Computed values

| formula | space group | case | theory | remark | ΔE_sub [eV] |
|---|---|---|---|---|---|
| Dion–Jacobson phase CsSr2Nb3O10 | - | Ta_Nb (6-fold site), 1 in 6 | vdW-DF3-opt2 | doubtful: it includes the strain energy of another functional's geometry | -0.64 |
| Mg3CdO4 | Pmn21, no. 31 | Ga_Mg (site 1 of 2), 1 in 12 | r²SCAN-L | doubtful: it includes the strain energy of another functional's geometry | 2.43 |
| Bi2Si3O9 | P63/m | Hg substituting for Bi, 1 in 4 | MACE-MPA-0 (machine-learned potential) | - | 4.33 |
| Cu2ZnIn2S5 | P1, no. 1 | Hg_In (site 1 of 2), 1 in 8 | DFT (PBEsol) | - | 1.22 |
| Ir2PdSn4 | R-3m, no. 166 | Pb_Sn (6-fold site), 1 in 16 | r2SCAN meta-GGA | - | 0.47 |
| La2BiO2 | I4/mmm, no. 139 | Li_Bi, 1 in 5 | HSE06 hybrid DFT | - | 1.16 |
| La3CuSnS7 | P63, no. 173 | Ag_Cu, 1 in 4 | optB88-vdW | doubtful: it includes the strain energy of another functional's geometry | 0.43 |
| In8Te3Se4S | P3m1, no. 156 | Bi_Se (site 3 of 4), 1 in 12 | DFT-LDA | doubtful: it includes the strain energy of another functional's geometry | 1.68 |